First-principles data

r2SCAN gives hexagonal Th2BeGa2Si3 in P63/mmc a bulk modulus of 100 GPa.
r2SCAN predicts that monoclinic Ta5Hg in C2/m has a bulk modulus of 164 GPa.
r2SCAN gives Hf14Ru20Ga11 in I4/m a bulk modulus of 205 GPa.
r2SCAN gives tetragonal Ca4Y2InO4 in I4/mmm a bulk modulus of 85 GPa.
r2SCAN gives orthorhombic Co2NiSn6 in Immm a bulk modulus of 104 GPa.
r2SCAN+rVV10 predicts that Ga2CrS4 in C2/m has a bulk modulus of 41 GPa.
r2SCAN predicts that brucite (magnesium hydroxide) has a bulk modulus of 54 GPa. Experimentally, it has a bulk modulus of 41.5 GPa (brucite, 298 K).
r2SCAN predicts that trigonal Ir3ZnGa2 in P-3m1 has a bulk modulus of 246 GPa.